Formula & Symmetry & Case & Functional & Remark & Result \\
\hline
β-Si$_{3}$N$_{4}$ (0001) surface without adsorbates & - & surface Si atom (bonded to 3 N, and to O of the adsorbate; 0.2 Å below the adsorbate-free surface's top heavy atom) beside reacted Mo(CO)6 (split into C5MoO5 (on N and Si) and CO (on N and Si)), adsorbed at an areal density of 0.67/nm² & r2SCAN ΔSCF on r2SCAN+rVV10 geometries & its lab check passed, but had no case like this; the surface is metastable, as it has a lower form; other products may be lower & E$_{B}$(Si 2p3/2) (adsorbate-free surface E$_{vac}$ = 0, calibrated to one experimental line) 108.05 eV; silicon 2p3/2 core-electron binding energy shift (ΔCEBE) from the same level in the substrate 1.24 eV; initial-state Si 2p3/2 chemical shift referenced to the substrate signal 1.20 eV; relaxation contribution to the Si 2p3/2 chemical shift with respect to the substrate peak 0.04 eV \\
Al(C$_{2}$H$_{5}$)$_{3}$* + CuI* → Al(C$_{2}$H$_{5}$)$_{3}$I* + Cu* on Al/Cu-terminated η2-CuAl(001) (b < c < a setting) & - & - & rev-vdW-DF2 & this method puts whole depositions too far uphill & reaction energy relative to isolated adsorbed species, without coadsorbate interactions 0.65 eV \\
monoclinic HfO$_{2}$ & - & Zr-on-Hf substitution paired with Cu in an interstitial position, charge +2, spin 1/2, about C1 symmetry, nucleus: Hf with 7 O at 2.04 to 2.23 Å and 1 Cu at 2.55 Å, 2.55 Å from the atom with the most spin, the lower in isotropic coupling's size of 2 such & PBEsol on HSE06 geometries & - & net unpaired spin inside the atomic Voronoi polyhedron -0.005 electrons \\
wurtzite GaN & P63mc & B on Ga's site next to Mn on Ga's site, charge 0, spin 2, about C1 symmetry, nucleus: B with 4 N at 1.62 to 1.68 Å, part of the defect, 3.14 Å from the atom with the most spin & HSE06 & in a test radical the isotropic part was over 25% off the all-electron value & ¹¹B Fermi contact term A$_{iso}$ 3.41 MHz; axial part b of the boron-11 hyperfine tensor (where A∥ = a + 2b) 0.84 MHz \\
half-monolayer (2×1) phase of O in triply coordinated sites on W(110) & - & surface W atom (bonded to 2 O and 10 W, and to S of the adsorbate; 1.2 Å below the adsorbate-free surface's top heavy atom) beside the adsorbed product of the step H2S → SH* + H* (H2S dissociates at a bond to H), adsorbed at an areal density of 0.88/nm² & RPBE ΔSCF on r2SCAN+rVV10 geometries & its lab check passed, but had no case like this; the product may have lower forms & E$_{B}$(W 4f7/2) (E$_{F}$ = 0, calibrated to one experimental line) 31.73 eV; tungsten 4f7/2 core-electron binding energy shift (ΔCEBE) from the same level in the substrate 0.34 eV \\
copper grain-boundary diffusion along the CSL Σ5 (310)[001] symmetric tilt boundary in face-centred cubic aluminum & - & - & RPBE & the same calculation in r2SCAN missed its lab check & energy difference between substitutional Cu and the most stable state of Cu there 0.10 eV; energy of the Cu_Al–V_Al pair relative to the most stable Cu state there 0.46 eV; relative energy of the Cu interstitial or interstitialcy, referenced to the most stable Cu state there 0.00 eV \\
the reaction Ir(CH2CHCH2)(CO)3* + O* → Ir(CO)3* + CH2CH(CH2)O* on Ir(111) precovered with 7.4 O per nm² & - & 1.61 nm² cell & RPBE//rev-vdW-DF2 & a ligand is bound by another atom than usual; an adsorbed state may be short-lived; the barrier may be far too high, as the path may not begin at the reactant's lowest pose; a lower path, on which other bonds change too, may exist; the barrier may be too low, as DFT didn't follow the whole path; a lower path may have been missed & E$_{a}$ relative to separately adsorbed reactants 3.04 eV \\
In-Ga-Zn oxide (amorphous, 3:1:1 metal atomic ratio) & - & O atom (bonded to 2 In and 2 Zn; to 2 In and 1 Zn without the defect; 3.25 Å from the defect) at an O vacancy with one H 3.6 Å away (charge -1; as H on metal; the missing O was bonded to 2 In and 1 Zn; the metals nearest to the vacant site are In at 1.6 Å, In at 2.1 Å, In at 2.2 Å, Zn at 2.6 Å and Zn at 3.1 Å) & r2SCAN & such values missed their lab check; a learned potential made the glass; it may ionize in a larger cell; metals trap two of the electrons, and in HSE06 such forms are almost never as stable as charge +1 & ¹⁷O C_Q 2.22 MHz; asymmetry parameter of the nuclear quadrupole interaction 0.35 \\
diamond (C) & - & substitutional Zn, charge +1, spin 3/2, about Td symmetry, nucleus: C with 4 C at 1.50 to 1.55 Å, 1.5 Å from the atom with the most spin, mean of 12 alike & PBEsol on HSE06 geometries & - & A$_{iso}$(¹³C) -2.60 MHz; axial component b of the carbon-13 hyperfine tensor (A∥ = a + 2b) 1.04 MHz; net unpaired spin inside the atomic Voronoi polyhedron 0.023 electrons \\
otherwise clean Si0.25Ge0.75(001)-2×1 & - & band of the Si-H stretch of SiH bonded to two Ge and Si (one mode per cell) at the reacting site before the step Cl* + H* → HCl(g) (at neighbouring atoms of two dimers in one row (Si-Cl and Si-H)), cell covering 2.5 square nanometres & r2SCAN+rVV10 & not checked against measurements & infrared intensity per cell for polarization perpendicular to the surface 12 km/mol \\
a shorted capacitor of polar (Pca21) Hf0.5Zr0.5O2 (111) between Pt(111) electrodes & - & 6 cation planes thick, ordered alloy, fcc Pt strained to fit the film, abrupt single-domain model, polarization counted from cubic fluorite, with 1 O added for each outermost cation at its top interface & r2SCAN+rVV10 & not checked against measurements; an electrode reconstructed & interface-averaged electron Schottky barrier in the up-polarized state minus that in the down-polarized state 0.25 eV; top-electrode bias that makes the up and down polarization states degenerate, to first order 0.53 V \\
B4 Nb3 & Immm, orthorhombic & - & PBEsol & not checked against measurements & ballistic conductance per unit area across the (001) plane 0.636 ×10¹⁵ S/m²; ballistic conductance per unit area across the (100) plane 0.829 ×10¹⁵ S/m²; ballistic conductance per unit area across the (010) plane 0.739 ×10¹⁵ S/m²; ballistic conductance per unit area across the (110) plane 0.743 ×10¹⁵ S/m²; ballistic conductance per unit area across the (101) plane 0.821 ×10¹⁵ S/m²; ballistic conductance per unit area across the (011) plane 0.735 ×10¹⁵ S/m² \\
In-Ga-Zn oxide (amorphous, 2:3:1 metal atomic ratio) & - & O atom (neighbours Ga at 1.89 Å (which has 5 O), Zn at 2.11 Å (4 O), In at 2.11 Å (4 O), Zn at 2.13 Å (4 O); 3.5 Å from the defect) at an O vacancy holding one H (charge 0; as H on metal; the missing O was bonded to 1 In, 1 Ga and 1 Zn; nearest metals Ga at 1.9 Å, Zn at 2.0 Å, In at 2.1 Å, In at 3.2 Å and In at 3.2 Å) & r2SCAN & not checked against measurements; a learned potential made the glass; it may ionize in a larger cell; this form is never the stable one in HSE06 & ¹⁷O isotropic hyperfine coupling constant -38.0 MHz; ¹⁷O hyperfine principal value (smallest in magnitude) -28.5 MHz; intermediate-magnitude principal value of the ¹⁷O hyperfine tensor -28.7 MHz; largest-magnitude principal value of the ¹⁷O hyperfine tensor -56.8 MHz \\
RuSi & Pm-3m & in biaxial tension in (111), equal strains in the plane, free along its normal & r2SCAN & past the first instability in r2SCAN & min. phonon freq. (6% biaxial strain, small-supercell q-points, excl. Γ acoustic modes, imaginary if < 0) -1.24 THz; min. phonon freq. (10% biaxial strain, small-supercell q-points, excl. Γ acoustic modes, imaginary if < 0) -4.91 THz; min. phonon freq. (16% biaxial strain, small-supercell q-points, excl. Γ acoustic modes, imaginary if < 0) -6.56 THz \\
Rh1 Si1 & P2$_{1}$3, cubic & B20 structure, shear on the (001) plane in the [110] direction, all other stress components relaxed to zero & r2SCAN & - & shear stress (true) at 20.1% applied shear strain 15.7 GPa; shear stress (true) at 21% applied shear strain 15.7 GPa; shear stress (true) at 21.9% applied shear strain 15.4 GPa; shear stress (true) at 22.8% applied shear strain 14.8 GPa; shear stress (true) at 24.5% applied shear strain 13.5 GPa \\
initially bare Cu(111), then modified (added Cl: 18.2 per nm²) & - & recoil ejection of Cl from the surface, kick along the outward normal to the Cl atom, which has 2 Cl-Cu bonds to the surface and is outermost, 0.66 nm² cell at 0 K & r2SCAN molecular dynamics & not checked against measurements & outward kinetic energy of escaped chlorine (estimated, 4.337 eV recoil) 0.10 eV; outward kinetic energy of escaped chlorine (estimated, 5.645 eV recoil) 1.58 eV \\
elementary step RhCl3* → RhCl2* + Cl* on C2H5-covered Rh(111) with 5.0 preadsorbed C2H5 per nm² & - & surface cell area 1.01 nm² & RPBE//rev-vdW-DF2 & no saddle, and the path may rise further & E$_{max}$(proposed path) − E(gas-phase reactant) -1.13 eV \\
Al(N(CH3)2)3* + RuCl4* → Al(N(CH3)2)3Cl* + RuCl3* on the Al/Ru-terminated RuAl(110) surface & - & - & rev-vdW-DF2 & this method missed its lab check; further bonds break past the saddle & E$_{a}$ relative to separately adsorbed reactants 1.06 eV \\
slab of Pca2_1 Hf$_{0.5}$Zr$_{0.5}$O$_{2}$(001) in contact on both sides with the Si face of short-circuited CoSi$_{2}$(001) electrodes & - & 8 cation planes thick, ordered alloy, fluorite-type CoSi2 strained to fit the film, abrupt single-domain model, polarization counted from cubic fluorite, with 1/2 O removed and 1/2 N added for each outermost cation at its top interface, polarized toward the top interface, at the interface that the polarization points toward & r2SCAN+rVV10 & not checked against measurements; the electrode is strained by up to 5.1% & maximum height of the film's O atoms above its outermost cation plane 0.69 Å \\
Ti at the coherent interface of Rh(111) with Ru(0001) & - & one solute atom per 0.75 nm², matched at 1:1 surface cells, rotated by 0°, Ru strained by -0.6% and -0.6% & r2SCAN & this method missed its lab check; an idealized interface, with no sites tried inside the Ru; the host has moments that may be an artifact; the conductor would break within itself first & change in Griffith work of interfacial separation per solute atom (Rice-Wang, negative if embrittling), solute on the rhodium fracture surface -0.56 eV; solute-induced change in work of separation, with the solute on the Rh side after fracture -0.12 J/m2 \\
hydroxylated m-ZrO$_{2}$($\bar{1}$11) slab with 4.5 bridge-bonded OH per nm² of surface & - & Br atom (in Br3Zr; bonded to Zr, and to Zr of the surface; accepting an H bond from O) of the adsorbed product of the step O-H* + ZrBr4 → O-ZrBr3* + HBr, adsorbed at an areal density of 0.75/nm² & PBEsol ΔSCF on r2SCAN+rVV10 geometries & not checked against measurements; the product may have lower forms & ΔBE(Br 3d5/2) vs. Br bonded to Zr in ZrBr$_{4}$(g) -2.45 eV \\
Al8SbAs7 & F-43m & Bi on Al's site, an ordered alloy, on the 16e site with 4 As neighbours at a mean 2.48 Å & HSE06 & spin-orbit coupling matters here, and is left out; a charge may not be stable & (2+/1+) level relative to the valence band maximum 0.19 eV; (2+/1+) level's depth below the conduction band minimum 1.48 eV \\
wurtzite AlN & P63mc & Zr on Al's site next to a vacancy of Al, charge 0, spin 1, about Cs symmetry, nucleus: Al with 4 N at 1.87 to 1.89 Å, 1.87 Å from the atom with the most spin, mean of 2 alike, the higher in isotropic coupling's size of 2 such & DD-PBE0 on HSE06 geometries & the isotropic part lacks core polarization & ²⁷Al Fermi contact coupling A$_{iso}$ -14.8 MHz; ²⁷Al dipolar hyperfine coupling b (A$_{∥}$ = a$_{iso}$ + 2b) 0.57 MHz \\
amorphous gallium zinc oxide with an atomic Ga:Zn ratio of 1:5 & - & O atom (bonded to 1 Ga and 2 Zn; 3.53 Å from the defect) at an O vacancy holding one H (charge -1; as H on metal; the missing O was bonded to 2 Ga and 1 Zn; nearest metals Ga at 1.4 Å, Ga at 1.6 Å, Zn at 1.7 Å, Zn at 3.2 Å and Zn at 3.3 Å) & r2SCAN & such values missed their lab check; a learned potential made the glass; it may ionize in a larger cell; metals trap two of the electrons, and in HSE06 such forms are almost never as stable as charge +1 & ¹⁷O C_Q 5.26 MHz; asymmetry parameter of the nuclear quadrupole interaction 0.28 \\